{"formula": "Mg4Pd3Pt", "sg": "R-3m", "xc": "r2SCAN meta-GGA", "average net Bader charge per Mg atom [e]": 1.60, "average net Bader charge per Pd atom [e]": -1.43, "average net Bader charge per Pt atom [e]": -2.09}
{"formula": "La2ZnMnO6", "sg": "P21/c", "xc": "r2SCAN+U shifted to the HSE06 gap", "long-wavelength refractive index": 2.30, "high-frequency dielectric constant": 5.28, "refractive index n (λ = 589 nm)": 2.39, "static electronic birefringence": 0.029, "589 nm birefringence": 0.033, "V_d": 17}
{"formula": "Hf6Zr3N", "sg": "Cmc21", "xc": "r2SCAN meta-GGA", "Hf 5d projected DOS at the Fermi level (states/eV per Hf atom)": 0.60, "Zr 4d projected DOS at the Fermi level (states/eV per Zr atom)": 0.64, "N 2p projected DOS at the Fermi level (states/eV per N atom)": 0.043}
{"formula": "pyrite-type palladium dinitride", "sg": "Pa-3", "xc": "r2SCAN meta-GGA", "CIELAB lightness": 77, "redness (a*)": 10, "b*": 1, "C* value in CIELAB color space": 10}
{"formula": "CaRh4B4", "sg": "P42/n", "xc": "r2SCAN meta-GGA", "Ca 3d projected DOS at the Fermi level (states/eV per Ca atom)": 0.19, "Rh 4d projected DOS at the Fermi level (states/eV per Rh atom)": 0.54, "B 2p projected DOS at the Fermi level (states/eV per B atom)": 0.18}
{"formula": "Cs2TlCu2Cl7", "sg": "I4/mmm", "xc": "r2SCAN+rVV10", "V/N [Å³/atom]": 26.0}
{"formula": "C14H18CuN4O14", "sg": "P-1", "xc": "HSE06 hybrid DFT", "largest sphere-integrated Cu moment magnitude [μB]": 0.77}
{"formula": "FrUCl6", "sg": "R-3m", "xc": "HSE06 hybrid DFT", "largest sphere-integrated U moment magnitude [μB]": 1.06}
{"formula": "CsMgAsS3", "sg": "P21/m", "xc": "r2SCAN+rVV10", "enthalpy of formation [eV per atom]": -0.99}
{"formula": "Sr2Pt2Ag", "sg": "Immm", "xc": "r2SCAN meta-GGA", "average net Bader charge per Sr atom [e]": 1.36, "average net Bader charge per Pt atom [e]": -1.18, "average net Bader charge per Ag atom [e]": -0.35}
{"formula": "CsLaCd2Cl8", "sg": "P-1", "xc": "r2SCAN+rVV10", "formation energy relative to the convex hull [meV/atom]": 117, "cohesive energy per atom [eV per atom]": 3.49, "mass density [g/cm3]": 3.54}
{"formula": "3R-Ta2CS2", "sg": "R-3m", "xc": "r2SCAN+rVV10", "Ta-site V_zz [×10²¹ V/m²]": -8.01, "quadrupole asymmetry parameter for tantalum": 0.00, "magnitude of C_Q(Ta) [MHz]": 614, "highest Ta NQR frequency [MHz]": 131, "C-site V_zz [×10²¹ V/m²]": 0.08, "quadrupole asymmetry parameter for carbon": 0.00}